DFT results

Crystal	Case	Functional	Remark	(+1/0) charge transition level above the VBM of Si0.5Ge0.5 [eV]	Thermodynamic transition level (+1/0), energy below the conduction band edge of Si0.5Ge0.5 [eV]	Trap energy E_T − E_V for the +1/0 transition, with respect to the a-SiO2 valence band [eV]	CTL (+1/0) depth below the a-SiO2 CBM [eV]	(-3/-4) charge transition level above the VBM of Si0.5Ge0.5 [eV]	Thermodynamic transition level (-3/-4), energy below the conduction band edge of Si0.5Ge0.5 [eV]
V_Ge near the SiO2/Si0.5Ge0.5(001) interface with Si0.5Ge0.5 coherently strained to Si	9.1 Å into the Si0.5Ge0.5 from interface 2, at a site bonded to 2 Ge + 2 Si	HSE06 hybrid DFT	one site in one model; one charge is only metastable; this method missed its lab check	-0.35	1.09	4.35	3.12	1.29	-0.56